Calculated properties

K2NiF4-type FeK₂F₄ by HSE06 => formation energy from the elements -2.78 eV/atom
monoclinic Bi₂O₅ (space group C2/c), nonmagnetic calculation by PBE => formation energy from the elements -0.62 eV/atom
tetragonal ZnNi₂TiSb₂ (space group P4̄m2) by PBE => net spin moment 0.00 Bohr magnetons per atom
rhombohedral MoSiTe₃ (space group R3̄) by r²SCAN linear response, mean field => Néel temperature in the mean-field approximation (linear response) 431 K
cubic Zn₅Nb₃Zr₈ (space group Pm3̄m), nonmagnetic calculation by r2SCAN => formation energy from the elements -0.13 eV/atom
tetragonal Fe₂ErB₂ (space group I4/mmm), nonmagnetic calculation by PBE => G 82 GPa, Young's modulus 200 GPa
tetragonal Be₂Cu₂Co (space group P4/mmm) by r2SCAN => volume per atom 9.5 Å3/atom
tetragonal In₂Os₈P (space group P4/mmm) by r2SCAN => G 73 GPa, Young's modulus 201 GPa
monoclinic InCuLa₂O₆ (space group P2₁/c) by r2SCAN => D_calc 7.10 g/cm3, ΔE vs. competing phases 60 meV per atom, cohesion energy 5.59 eV/atom
orthorhombic RuNi₂Se₆ (space group Pca2₁) by r2SCAN => maximum on-site magnetic moment 1.22 μB, magnetization 0.00 T, abs((N_↑ − N_↓)/(N_↑ + N_↓)) at EF 0.0 %
orthorhombic MoGdC₂ (space group Pnma) by LDA => maximum on-site magnetic moment 6.77 μB, magnetization 0.00 T, abs((N_↑ − N_↓)/(N_↑ + N_↓)) at EF 0.0 %, energetic preference for ferromagnetism over the lowest-lying alternative ordering -3 meV per magnetic atom
triclinic Mn₂NiCl₆ (space group P1̄) by r²SCAN+U+rVV10 => D_calc 3.34 g/cm3, ΔE vs. competing phases 38 meV per atom
triclinic TiFe₂LiO₆ (space group P1) by r²SCAN+U => formation energy from the elements -2.14 eV/atom
rhombohedral HfNiBi₂O₆ (space group R3) by r2SCAN => net spin moment 0.00 Bohr magnetons per atom
rhombohedral BeSiF₆ (space group R3̄) by r2SCAN => volume per atom 9.2 Å3/atom
monoclinic CrO₅As (space group Cc), element: Li by r²SCAN+U => mean binding energy of lithium in the interstices 3.44 eV/atom, V_avg for Li intercalation 3.44 V, volume expansion upon Li insertion 5.2 %, number of Li atoms inserted per formula unit 1, ΔE vs. competing phases (Li-filled host) 148 meV per atom
NaCuPt2O6 (space group Cmmm) by r2SCAN => D_calc 8.48 g/cm3, ΔE vs. competing phases -14 meV per atom, cohesion energy 4.19 eV/atom, density of states at the Fermi level 0.33 per eV per atom
tetragonal PdNa₂H₄ (space group I4/mmm) by HSE06 => net spin moment 0.00 Bohr magnetons per atom
Ag2CuO2 (space group Immm) by r2SCAN => formation energy from the elements -0.36 eV/atom
CeCo2Ge2 (space group I4/mmm) by PBE => net spin moment 0.08 Bohr magnetons per atom
rhombohedral LiSbSe₂ (space group R3̄m) by r2SCAN => calculated band gap 0.88 eV
YPtCd2 (space group Cmcm) by r2SCAN => formation energy from the elements -0.71 eV/atom
tetragonal AlV₄ (110) (space group I4/mmm) by r2SCAN => E_vac − EF 4.54 eV
double perovskite tricalcium tungstate by r2SCAN => G 70 GPa, Young's modulus 177 GPa
monoclinic Fe₃MnB₄ (space group Pm) by PBE => net spin moment 0.69 Bohr magnetons per atom
tetragonal FeTaGe (space group P4/nmm) by r2SCAN => net spin moment 0.00 Bohr magnetons per atom
hexagonal HgCsI (space group P6₃/mmc) by PBE => formation energy from the elements -1.00 eV/atom
tetragonal vanadium pentoxide (V₂O₅) (space group I4₁) by PBE => D_calc 1.71 g/cm3, ΔE vs. competing phases -49 meV per atom, cohesion energy 6.08 eV/atom; vs expt.: V2O5 (orthorhombic, Pmmn): density 3.35 g/cm³ (theoretical density), cohesive energy 3802 kJ/mol (atomization energy at 0 K)
tetragonal GeReF₈ (space group P4/mmm) by r2SCAN => D_calc 5.59 g/cm3, ΔE vs. competing phases 68 meV per atom, cohesion energy 4.15 eV/atom
karrooite (MgTi2O5) (space group Cmcm) by HSE06 => calculated band gap 4.48 eV; vs expt.: band gap 3.6 eV (298 K)
TaVN2 (space group P63/mmc) by r2SCAN => bulk elastic modulus 302 GPa
double perovskite barium manganese tungstate by r²SCAN+U => net spin moment 0.00 Bohr magnetons per atom